Calculated properties

compound  case  theory  remark  result
oxidation of a model Si(100) site by HO2⁻ in water (Si-Si bond of SiH(OH)-Si, edge of a Si10 cage with H caps)  3 extra explicit H2O, [etchant] = 1 M, multistep oxidation pathway  PBE0-D3(BJ)/SMD//B3LYP-D4  this method missed its lab check  Gibbs energy barrier at 25 °C (largest rise from the reactants or any minimum reached first) 44.9 kJ/mol; log10 of the Eyring rate per bond in s⁻¹ (25 °C, 1 mol/L of etchant) 4.9
Si–O bond cleavage in Si(OSiH3)2(OH)-OSiH3 (a cluster model of SiO2) by H3PO4 in aqueous solution  1 M etchant, 3 more waters treated explicitly, associative channel  ωB97M-V/C-PCM//B3LYP-D4  this method missed its lab check  Gibbs energy barrier at 25 °C (largest rise from the reactants or any minimum reached first) 75.4 kJ/mol; log10 of the Eyring rate per bond in s⁻¹ (25 °C, 1 mol/L of etchant) -0.4
the aqueous cleavage of the Ga-P bond of Ga(OH)2(H2O)-PH2 (a cluster model of GaP) by OH⁻  no further explicit waters, etchant at 1 mol/L, hydrolysis  LC-ωPBE-D3(BJ)/SMD//B3LYP-D4  this method missed its lab check; the metal has fewer neighbors than in many solids, so may react far more easily than its film; the metal may hold too few waters; with so few waters the separated reactants lie too high, so the etchant seems too reactive; ωB97M-V's barriers on metals are below measured ones  Gibbs energy barrier at 25 °C (largest rise from the reactants or any minimum reached first) 100.9 kJ/mol; log10 of the Eyring rate per bond in s⁻¹ (25 °C, 1 mol/L of etchant) -4.9
OH⁻ attack on a SiHF2-GeH3 cluster representing SiGe with Si–Ge bond rupture in aqueous medium  1 M etchant, 3 more waters treated explicitly, associative channel  ωB97M-V/SMD//B3LYP-D4  this method missed its lab check; rough, as its top isn't a saddle; ωB97M-V's barriers for Ge and SiGe are far above those from measured etch rates  Gibbs energy barrier at 25 °C (largest rise from the reactants or any minimum reached first) 37.4 kJ/mol; log10 of the Eyring rate per bond in s⁻¹ (25 °C, 1 mol/L of etchant) 6.2; log10 of the second-order Eyring rate constant per bond in L mol⁻¹ s⁻¹ (25 °C, dilute limit) 6.2
B–O hydrolysis (cluster: B(OH)2-OB(OH)2, model for: B2O3, reagent and solvent: water)  +3 explicit H2O, pure H2O, associative  LC-ωPBE-D3(BJ)/SMD//B3LYP-D4  this method missed its lab check  Gibbs energy barrier at 25 °C (largest rise from the reactants or any minimum reached first) 49.0 kJ/mol; log10 of the Eyring rate per bond in s⁻¹ (25 °C, in pure water) 4.2
the aqueous cleavage of the Si-N bond of Si(NH2)(OH)2-N(SiH3)2 (a cluster model of silicon nitride) by HF2⁻  3 further explicit waters, etchant at 1 mol/L, an alternative to the lowest path found, associative path  LC-ωPBE-D3(BJ)/SMD//B3LYP-D4  this method missed its lab check; ωB97M-V's Si-N barriers are far below those from measured etch rates  Gibbs energy barrier at 25 °C (largest rise from the reactants or any minimum reached first) 64.0 kJ/mol
the aqueous cleavage of the Si-N bond of Si(OH)3-NHBH2 (a cluster model of SiBN) by H3PO4  3 further explicit waters, etchant at 1 mol/L, direct path with no adduct  ωB97M-V/SMD//B3LYP-D4  this method missed its lab check; ωB97M-V's Si-N barriers are far below those from measured etch rates  Gibbs energy barrier at 25 °C (largest rise from the reactants or any minimum reached first) 99.5 kJ/mol; log10 of the Eyring rate per bond in s⁻¹ (25 °C, 1 mol/L of etchant) -4.6; log10 of the second-order Eyring rate constant per bond in L mol⁻¹ s⁻¹ (25 °C, dilute limit) -4.6
the aqueous cleavage of the Si-Si bond of SiHF-Si on an edge of a ten-atom cage cut from silicon and capped with H, as on a (100) face (a cluster model of silicon) by OH⁻  3 further explicit waters, etchant at 1 mol/L, associative path  ωB97M-V/SMD//B3LYP-D4  this method missed its lab check; rough, as its top isn't a saddle  Gibbs energy barrier at 25 °C (largest rise from the reactants or any minimum reached first) 37.5 kJ/mol; log10 of the Eyring rate per bond in s⁻¹ (25 °C, 1 mol/L of etchant) 6.2
H3O⁺-promoted hydrolysis of the Si–F bond of Si(OH)3-F in aqueous acid  1 M etchant, 3 more waters treated explicitly, associative channel  r²SCAN-D4/SMD//B3LYP-D4  this method missed its lab check; probably too high, as the hydronium must stay beside the bond  Gibbs energy barrier at 25 °C (largest rise from the reactants or any minimum reached first) 90.5 kJ/mol; log10 of the Eyring rate per bond in s⁻¹ (25 °C, 1 mol/L of etchant) -3.1
the aqueous cleavage of the Si-O bond of SiF-O at a corner of the cube Si8O12, whose other corners bear H (a cluster model of SiO2) by water  3 further explicit waters, in pure water, associative path  r²SCAN-D4/SMD//B3LYP-D4  this method missed its lab check  Gibbs energy barrier at 25 °C (largest rise from the reactants or any minimum reached first) 55.6 kJ/mol; log10 of the Eyring rate per bond in s⁻¹ (25 °C, in pure water) 3.1
the aqueous cleavage of the Si-C bond of SiF3-CH2SiH3 (a cluster model of SiC or SiCO) by water  3 further explicit waters, in pure water, an alternative to the lowest path found, associative path  r²SCAN-D4/SMD//B3LYP-D4  this method missed its lab check  Gibbs energy barrier at 25 °C (largest rise from the reactants or any minimum reached first) 133.7 kJ/mol
rupture of the Si–O bond of Si(OSiH3)2(OH)-OSiH3 (a molecular model of SiO2) on water attack assisted by 1,2-diaminoethane in aqueous medium  with 3 extra explicit water molecules and 1 M etchant, via an associative route other than the lowest route identified  PBE0-D3(BJ)/SMD//B3LYP-D4  this method missed its lab check  Gibbs energy barrier at 25 °C (largest rise from the reactants or any minimum reached first) 53.3 kJ/mol
the aqueous cleavage of the Si-N bond of Si(NH2)3-NHSiH3 (a cluster model of silicon nitride) by H2O2 (keeping its O-O bond)  3 further explicit waters, etchant at 1 mol/L, associative path  LC-ωPBE-D3(BJ)/SMD//B3LYP-D4  this method missed its lab check; ωB97M-V's Si-N barriers are far below those from measured etch rates  Gibbs energy barrier at 25 °C (largest rise from the reactants or any minimum reached first) 53.6 kJ/mol; log10 of the Eyring rate per bond in s⁻¹ (25 °C, 1 mol/L of etchant) 3.4
Si–Ge bond cleavage in SiH(GeH3)(SiH3)-GeH3 (a cluster model of SiGe) by HF in aqueous solution  with 3 extra explicit water molecules and 1 M etchant, via an associative route other than the lowest route identified  r²SCAN-D4/SMD//B3LYP-D4  this method missed its lab check; ωB97M-V's barriers for Ge and SiGe are far above those from measured etch rates  Gibbs energy barrier at 25 °C (largest rise from the reactants or any minimum reached first) 103.2 kJ/mol
HF-promoted Si–N hydrolysis of the silicon nitride model cluster Si(OH)3-NH2 in water  1 M etchant, 3 more waters treated explicitly, associative channel  PBE0-D3(BJ)/SMD//B3LYP-D4  this method missed its lab check; another path, with a much lower barrier, may be taken instead; ωB97M-V's Si-N barriers are far below those from measured etch rates  Gibbs energy barrier at 25 °C (largest rise from the reactants or any minimum reached first) 21.3 kJ/mol; log10 of the Eyring rate per bond in s⁻¹ (25 °C, 1 mol/L of etchant) 9.1
aqueous cleavage of the Zn-O bond of Zn(OH)(H2O)2-OZn(OH)(H2O)2 (a cluster model of an oxide of In, Ga, Zn or Sn, such as IGZO or ITO) by HF with H3O⁺  1 M pre-complexed etchant, +3 explicit H2O, new metal-ligand bond forms first  ωB97M-V/C-PCM//B3LYP-D4  this method missed its lab check; the metal has fewer neighbors than in many solids, so may react far more easily than its film; the metal may hold too few waters; ωB97M-V's barriers on metals are below measured ones; forms with a further bridge, which can be much lower, were left out  Gibbs energy barrier at 25 °C (largest rise from the reactants or any minimum reached first) 19.4 kJ/mol; log10 of the Eyring rate per bond in s⁻¹ (25 °C, 1 mol/L of preassociated etchant) 9.4
aqueous Si-O scission with F⁻ as the etching species (Si(OH)F2-OSiH3 cluster for SiO2)  1 M etchant, 3 more waters treated explicitly, associative channel  ωB97M-V/C-PCM//B3LYP-D4  this method missed its lab check  Gibbs energy barrier at 25 °C (largest rise from the reactants or any minimum reached first) 69.2 kJ/mol; log10 of the Eyring rate per bond in s⁻¹ (25 °C, 1 mol/L of etchant) 0.7
the aqueous cleavage of the Si-N bond of Si(OH)3-NH2 (a cluster model of silicon nitride) by water  4 further explicit waters, in pure water, an alternative to the lowest path found, associative path  DLPNO-CCSD(T)/CBS//B3LYP-D4 plus ωB97M-V/SMD solvation  this method missed its lab check; ωB97M-V's Si-N barriers are far below those from measured etch rates  Gibbs energy barrier at 25 °C (largest rise from the reactants or any minimum reached first) 73.1 kJ/mol
Zr–N bond scission in Zr(OH)3-NHZr(OH)3 (oxidized Zr nitride surface cluster) by aqueous H2O2 with retention of the O–O bond  microsolvated by 3 extra waters, 1 mol/L etchant, metal binds the entering ligand first  PBE0-D3(BJ)/SMD//B3LYP-D4  this method missed its lab check; the metal has fewer neighbors than in many solids, so may react far more easily than its film; the metal may hold too few waters; ωB97M-V's barriers on metals are below measured ones; forms with a further bridge, which can be much lower, were left out  Gibbs energy barrier at 25 °C (largest rise from the reactants or any minimum reached first) 47.3 kJ/mol; log10 of the Eyring rate per bond in s⁻¹ (25 °C, 1 mol/L of etchant) 4.5
the aqueous cleavage of the Hf-O bond of Hf(OH)2F-OHf(OH)3 (a cluster model of HfO2) by H2O2 (keeping its O-O bond)  3 further explicit waters, etchant at 1 mol/L, an alternative to the lowest path found, a path on which the metal first binds the new group  ωB97M-V/SMD//B3LYP-D4  this method missed its lab check; rough, as a constrained structure stands in for a saddle; the metal has fewer neighbors than in many solids, so may react far more easily than its film; the metal may hold too few waters; ωB97M-V's barriers on metals are below measured ones; forms with a further bridge, which can be much lower, were left out  Gibbs energy barrier at 25 °C (largest rise from the reactants or any minimum reached first) 60.4 kJ/mol
the aqueous cleavage of the Ga-O bond of [Ga(OH)3-OSi(OH)3]⁻ (a cluster model of a silicate of Ga) by H2O2 (keeping its O-O bond)  3 further explicit waters, etchant at 1 mol/L, a path on which the metal first binds the new group  LC-ωPBE-D3(BJ)/SMD//B3LYP-D4  this method missed its lab check; the metal has fewer neighbors than in many solids, so may react far more easily than its film; the metal may hold too few waters; ωB97M-V's barriers on metals are below measured ones; forms with a further bridge, which can be much lower, were left out  Gibbs energy barrier at 25 °C (largest rise from the reactants or any minimum reached first) 67.9 kJ/mol; log10 of the Eyring rate per bond in s⁻¹ (25 °C, 1 mol/L of etchant) 0.9
aqueous cleavage of the Ge-Si bond of Ge(OSiH3)3-SiH3 (a cluster model of SiGe under its native oxide) by F⁻  1 M etchant, 3 more waters treated explicitly, associative channel  ωB97M-V/SMD//B3LYP-D4  this method missed its lab check; B3LYP-D4 and ωB97M-V disagree, so the saddle may be misplaced; ωB97M-V's barriers for Ge and SiGe are far above those from measured etch rates  Gibbs energy barrier at 25 °C (largest rise from the reactants or any minimum reached first) 159.9 kJ/mol; log10 of the Eyring rate per bond in s⁻¹ (25 °C, 1 mol/L of etchant) -15.2; log10 of the second-order Eyring rate constant per bond in L mol⁻¹ s⁻¹ (25 °C, dilute limit) -15.2
aqueous cleavage of the Si-H bond of Si(SiH3)(PH2)(OH)-H (a cluster model of silicon with phosphorus) by F⁻  with 3 extra explicit water molecules and 1 M etchant, via an associative route other than the lowest route identified  DLPNO-CCSD(T)/CBS//B3LYP-D4 plus ωB97M-V/SMD solvation  this method missed its lab check  Gibbs energy barrier at 25 °C (largest rise from the reactants or any minimum reached first) 96.8 kJ/mol
the aqueous cleavage of the Ga-O bond of Ga(OH)F(H2O)-OGa(OH)2(H2O) (a cluster model of Ga2O3) by OH⁻  3 further explicit waters, etchant at 1 mol/L, hydrolysis  r²SCAN-D4/SMD//B3LYP-D4  this method missed its lab check; the metal has fewer neighbors than in many solids, so may react far more easily than its film; the metal may hold too few waters; ωB97M-V's barriers on metals are below measured ones; forms with a further bridge, which can be much lower, were left out  Gibbs energy barrier at 25 °C (largest rise from the reactants or any minimum reached first) 20.6 kJ/mol; log10 of the Eyring rate per bond in s⁻¹ (25 °C, 1 mol/L of etchant) 9.2
reaction Si(OH)3-OTi(OH)3 + HF + H3O⁺ (aqueous Si–O cleavage, Ti silicate cluster model)  reactants plus 3 explicit H2O, preformed etchant complex conc. 1 M, associative mechanism, alt. to lowest path found  ωB97M-V/SMD//B3LYP-D4  this method missed its lab check; the metal has fewer neighbors than in many solids, so may react far more easily than its film; the metal may hold too few waters; forms with a further bridge, which can be much lower, were left out  Gibbs energy barrier at 25 °C (largest rise from the reactants or any minimum reached first) 43.0 kJ/mol
Ga–N hydrolysis (cluster: GaCl2(H2O)-NH2, model for: GaN, reagent and solvent: water)  extra explicit H2O: 3, medium: pure water, reaction: hydrolysis  ωB97M-V/SMD//B3LYP-D4  this method missed its lab check; the metal has fewer neighbors than in many solids, so may react far more easily than its film; the metal may hold too few waters; ωB97M-V's barriers on metals are below measured ones  Gibbs energy barrier at 25 °C (largest rise from the reactants or any minimum reached first) 49.3 kJ/mol; log10 of the Eyring rate per bond in s⁻¹ (25 °C, in pure water) 4.2
Si-O bond breaking by H3PO4 in the water-solvated Si(CH3)(OH)2-OH cluster model of a low-permittivity organosilicate  1 M etchant, 3 more waters treated explicitly, associative channel  ωB97M-V/SMD//B3LYP-D4  this method missed its lab check  Gibbs energy barrier at 25 °C (largest rise from the reactants or any minimum reached first) 75.0 kJ/mol; log10 of the Eyring rate per bond in s⁻¹ (25 °C, 1 mol/L of etchant) -0.3; log10 of the second-order Eyring rate constant per bond in L mol⁻¹ s⁻¹ (25 °C, dilute limit) -0.3
aqueous cleavage of the Si-N bond of Si(NH2)3-NH2 (a cluster model of silicon nitride) by water (helped by NH4⁺)  with 3 extra explicit water molecules and 1 M etchant, via an associative route other than the lowest route identified  ωB97M-V/C-PCM//B3LYP-D4  this method missed its lab check; ωB97M-V's Si-N barriers are far below those from measured etch rates  Gibbs energy barrier at 25 °C (largest rise from the reactants or any minimum reached first) 53.5 kJ/mol
H2PO4⁻ attack on an Al(OH)2(H2O)-OAl(OH)2(H2O) cluster representing Al2O3 with Al–O bond rupture in aqueous medium  3 additional explicit waters, etchant concentration 1 mol L⁻¹, via initial coordination of the entering ligand to the metal, not the lowest route located  LC-ωPBE-D3(BJ)/SMD//B3LYP-D4  this method missed its lab check; the metal has fewer neighbors than in many solids, so may react far more easily than its film; the metal may hold too few waters; ωB97M-V's barriers on metals are below measured ones; forms with a further bridge, which can be much lower, were left out  Gibbs energy barrier at 25 °C (largest rise from the reactants or any minimum reached first) 40.7 kJ/mol
the aqueous cleavage of the Si-Ge bond of Si(OH)3-GeH3 (a cluster model of SiGe) by F⁻  3 further explicit waters, etchant at 1 mol/L, associative path  ωB97M-V/C-PCM//B3LYP-D4  this method missed its lab check; ωB97M-V's barriers for Ge and SiGe are far above those from measured etch rates  Gibbs energy barrier at 25 °C (largest rise from the reactants or any minimum reached first) 31.2 kJ/mol; log10 of the Eyring rate per bond in s⁻¹ (25 °C, 1 mol/L of etchant) 7.3
HF2⁻-induced Si–Si bond breaking in water at a SiHF-Si edge position of the H-passivated Si10 cage mimicking Si(100)  with 3 extra explicit water molecules and 1 M etchant, via an associative route other than the lowest route identified  ωB97M-V/C-PCM//B3LYP-D4  this method missed its lab check; rough, as a constrained structure stands in for a saddle  Gibbs energy barrier at 25 °C (largest rise from the reactants or any minimum reached first) 73.6 kJ/mol
aqueous-phase hydrolytic Si–Cl bond scission facilitated by NH3 in the Si(SiH3)3–Cl cluster representing a halogen-etched Si surface  1 M etchant, 3 more waters treated explicitly, associative channel  PBE0-D3(BJ)/SMD//B3LYP-D4  this method missed its lab check; rough, as its top isn't a saddle  Gibbs energy barrier at 25 °C (largest rise from the reactants or any minimum reached first) 32.1 kJ/mol; log10 of the Eyring rate per bond in s⁻¹ (25 °C, 1 mol/L of etchant) 7.2